First-principles data

magnesium metagermanate (P4mm, #99) (under 1.5 GPa pressure) was studied in r²SCAN (remark: doubtful), where its direction-averaged hole mass mh (harmonic mean) equals 1.163 m_e. Within PBE+D3(BJ), MgGeN2 (R3m) (remark: doubtful: the gap is so narrow that the bands may be inverted) is found to have a direction-averaged hole mass mh (harmonic mean) of 0.354 m_e. ordered Hf0.5Ti0.5SiO4 (Immm, #71) was studied in RPBE, where its direction-averaged hole mass mh (harmonic mean) equals 1.889 m_e. Within LDA, Y3AlO6 (Cm, #8) (remark: doubtful) is found to have a direction-averaged hole mass mh (harmonic mean) of 1.311 m_e. Li2CdSiTe4 (I-4, #82) was studied in PBEsol, where its direction-averaged hole mass mh (harmonic mean) equals 0.418 m_e. GaAl2P2Sb (Imm2, #44) was studied in r²SCAN, where its direction-averaged hole mass mh (harmonic mean) equals 0.257 m_e. A sheet of HfSn3S4Se4 was studied in PBE (remark: doubtful: the gap is so narrow that the bands may be inverted), where its direction-averaged hole mass mh (harmonic mean) equals 0.322 m_e. Within GLLB-SC, Ga3Al3AsP5 (P1) (at 1.5 GPa) is found to have a direction-averaged hole mass mh (harmonic mean) of 0.302 m_e. Within LDA+U, NaLiTaNbO6 (R3) is found to have a direction-averaged hole mass mh (harmonic mean) of 2.215 m_e. ordered AlAs0.25Sb0.75 (P-4m2, #115) was studied in PBE, where its direction-averaged hole mass mh (harmonic mean) equals 0.167 m_e, its isotropic shear modulus μ (Hill approximation) equals 30.86 GPa, its Young's modulus E in the Hill approximation equals 77.55 GPa, its C11 equals 100.0 GPa and its C12 equals 21.04 GPa. A 2D sheet of ordered HfSnTe0.5S1.5Se2 (both in-plane lattice constants changed by +1%) was studied in PBE (remark: doubtful: the gap is so narrow that the bands may be inverted), where its direction-averaged hole mass mh (harmonic mean) equals 0.357 m_e. Within PBE, a 2D sheet of calcium hydride bromide is found to have a direction-averaged hole mass mh (harmonic mean) of 2.608 m_e. Within PBEsol, fluorite CdF2 (Fm-3m) is found to have a direction-averaged hole mass mh (harmonic mean) of 2.760 m_e. ordered YSc0.5In0.5N2 (P2/m, #10) (biaxially strained by -0.8% in the (001) plane) was studied in r²SCAN, where its direction-averaged hole mass mh (harmonic mean) equals 0.473 m_e. Within TPSS, MgHF (F-43m, #216) is found to have a direction-averaged hole mass mh (harmonic mean) of 0.908 m_e. MgO (Fm-3m) (+3% biaxial strain in the (001) plane, other dimensions held) was studied in RPBE+D3, where its direction-averaged hole mass mh (harmonic mean) equals 0.897 m_e.